Calculated properties

- BaYGe2 [P21/c, No. 14], non-spin-polarized: r2SCAN atomic volume 28 Å³ per atom
- YBi2SbTe6 [Pm]: r²SCAN+rVV10 atomic volume 35 Å³ per atom